{"compound": "AgCl8Mg2Rb3", "space_group": "P-3m1", "method": "r²SCAN+rVV10", "me* in the ab plane [mₑ]": 0.45, "electron effective mass me* along the c direction [mₑ]": 0.49}